## AcCuSn (I4₁md)
DFT-r2SCAN results
volume: 27 Å³ per atom

## LaPt4Cd (Cmmm)
DFT-r2SCAN results
volume: 20 Å³ per atom

## SrLaTiO₄ (C2/m)
PBEsol+DMFT at 600 K, paramagnetic results
mass enhancement by DMFT: 2.5
electronic heat capacity coefficient γ by DMFT, per formula unit: 26.8 mJ/(mol K²)
largest instantaneous local moment along one axis by DMFT: 1.35 μB
paramagnet's largest lasting local moment along one axis by DMFT: 0.6 μB
paramagnet's gap by DMFT: 0.0 eV

## MgP₂O₆ (I4̄2m)
DFT-PBE results
calculated least direct gap: 5.62 eV

## Ba₂TaO₃N (Cmc2₁)
DFT-r2SCAN results
net magnetic moment: 0.0 μB per atom

## Ti3SeBr7 (P3m1)
r2SCAN+rVV10 results
volume: 26 Å³ per atom

## SrNd2Se4 (I-42d)
r2SCAN+rVV10 results
volume: 26 Å³ per atom

## Cs₂LiAl₃F₁₂ (P4₃32)
r2SCAN0 results
net magnetic moment: 0.0 μB per atom

## CsInSnCl₆ (Pna2₁)
HSEsol results
formation energy: -1.4 eV per atom

## NaLaCl₄ (P3), non-spin-polarized
r2SCAN+rVV10 results
shear modulus: 19.1 GPa
Young's modulus: 49.8 GPa

## Y₃NCl₆ (P1̄)
the learned potential PET-MAD, at its own relaxed structure and not DFT's results
volume in a learned potential, at its own relaxed structure: 24.37 Å³ per atom
formation energy in a learned potential, at its own relaxed structures: -2.513 eV per atom
energy above rivals in a learned potential, at its own relaxed structures: 23 meV per atom

## VPt₂ (Cmcm)
DFT-r2SCAN results
largest atomic moment: 1.08 μB
magnetisation: 0.00 T
size of the spin polarisation at Fermi level: 0.0 %
lead of parallel spins over the best other order: -46 meV per magnetic atom